r²SCAN predicts that TiNbGa (space group P6_3/mmc, #194) has a formation energy of -0.47 eV/atom.
HSE06+D3 predicts that BiCdSe2Br (space group Pnma, #62) has a formation energy of -0.65 eV/atom.